[r2SCAN meta-GGA] In3Ni2 in P-3m1, trigonal, +1.6% axial strain along [11-20] at fixed cross-section: lowest optical phonon frequency at Γ (imaginary shown as negative) = 107.4 cm⁻¹
[HSE06 hybrid DFT] InCo2Sc in Fm-3m, cubic: mean density of states in a window of roughly ±0.2 eV centred on E_F = 0.143 states/eV per atom, G_H = 105.5 GPa, aggregate Young's modulus Y (VRH) = 255.9 GPa, elastic tensor component C11 = 272.4 GPa, elastic tensor component C12 = 86.88 GPa, elastic tensor component C44 = 114.9 GPa
[DFT (PBEsol)] LuNbSe4 in C2/c: mean density of states in a window of roughly ±0.4 eV centred on E_F = 0.189 states/eV per atom, G_H = 28.96 GPa, aggregate Young's modulus Y (VRH) = 76.33 GPa, ν (Hill average) = 0.318, polycrystalline longitudinal sound velocity = 3.946 km s⁻¹, transverse acoustic velocity v_T in polycrystalline form = 2.039 km s⁻¹
[PET-OMat-S (machine-learned potential)] ThCdRb2Se4 in P2/m, monoclinic: average volume per atom = 32.3 Å3/atom
[r2SCAN+D3(BJ)] AlGaInAs3 in P3m1, trigonal, ε_[0001] = +1.5%, uniaxial: average volume per atom = 24.5 Å3/atom
[HISS] Ba2Y2LiAg3 in I4mm, -0.5% uniaxial strain along [001]: theoretical band gap = 0.00 eV
[rVV10] VOCl in C2/m, monoclinic: lowest optical phonon frequency at Γ (imaginary shown as negative) = 125.9 cm⁻¹
[HSE06 hybrid DFT] ZnTi6Si in P-6m2, hexagonal: average volume per atom = 15.7 Å3/atom
[PBEsol+D3] RbNaTe in P4/nmm: average volume per atom = 35.8 Å3/atom
[DFT (PBEsol)] RhCuTe4 in P2/m, -1.6% uniaxial strain along [100]: lowest optical phonon frequency at Γ (imaginary shown as negative) = 68.18 cm⁻¹
[r2SCAN meta-GGA] RhSn2 in I4/mcm, +1% biaxial strain in the (110) plane: mean density of states in a window of roughly ±0.2 eV centred on E_F = 0.392 states/eV per atom, strain-induced change in total energy = 2.453 meV atom⁻¹, average in-plane stress (tensile positive) = 1.954 GPa
[r2SCAN meta-GGA] SiPtO4 in I4_1md, tetragonal: directionally averaged hole effective mass (harmonic mean) = 1.628 m₀
[HSE12s] NbTaVC3 in C2, monoclinic: theoretical band gap = 0.00 eV
[PET-OMAD-S (machine-learned potential)] ZnRhV in P4/nmm, tetragonal, ε_biax = -1% in the (001) plane: strain-induced change in total energy = 1.351 meV atom⁻¹, average in-plane stress (tensile positive) = -1.626 GPa
[SevenNet-l3i5 (machine-learned potential)] InB3N4 in Cm, monoclinic: G_H = 80.19 GPa, aggregate Young's modulus Y (VRH) = 205.2 GPa, ν (Hill average) = 0.279, polycrystalline longitudinal sound velocity = 7.512 km s⁻¹, transverse acoustic velocity v_T in polycrystalline form = 4.158 km s⁻¹, Debye temperature from elastic constants = 660.7 K
[DFT (PBEsol)] ordered RbGaSi0.5Ge0.5 in P-6m2, hexagonal, (0001)-plane biaxial strain: +3%, cell clamped out of plane: strain-induced change in total energy = 17.93 meV atom⁻¹, average in-plane stress (tensile positive) = 2.898 GPa
[PET-OMAD-S (machine-learned potential)] RbLiTe in F-43m, cubic (remark: doubtful: the cell is unstable against strain in DFT): elastic tensor component C11 = 24.94 GPa, elastic tensor component C12 = 11.56 GPa, elastic tensor component C44 = -24.93 GPa
[DFT-LDA] CuZr2Hf in P4/mmm, tetragonal: ΔH_f = -0.10 eV per atom
[DFT (PBEsol)] Zr2GaSb3 in P-4m2: bulk elastic modulus = 102 GPa
[DFT-LDA] Al3Ga3P2As4 in P3m1, trigonal: theoretical minimum vertical band gap = 0.916 eV
[DFT-LDA] AlIn2YN4 in Cmmm, orthorhombic: average volume per atom = 11.6 Å3/atom
[DFT (PBEsol)] Y3MgN in Pm-3m, cubic: G_H = 50.88 GPa, aggregate Young's modulus Y (VRH) = 125.2 GPa, elastic tensor component C11 = 137.4 GPa, elastic tensor component C12 = 47.13 GPa, elastic tensor component C44 = 55.12 GPa, ν (Hill average) = 0.230
[evGW@r2SCAN] ordered In0.2Ga0.8P in I-4m2, tetragonal: theoretical band gap = 2.32 eV
[HSEsol] IrRuSc2 in P4/mmm, tetragonal: mean density of states in a window of roughly ±0.2 eV centred on E_F = 0.349 states/eV per atom, mean Fermi velocity ⟨v_F⟩ = 8.147 10⁵ m/s